Simulation summary

Within DD-PBE0 on HSE06 geometries, Cu(Si) in Si (charge +1, spin 1, about C3v symmetry, nucleus: Cu with 4 Si at 2.35 to 2.42 Å, part of the defect and with the most spin) (remark: the ground state is unsure) is found to have a net spin on the atom (in its Voronoi cell) of 0.326 electrons.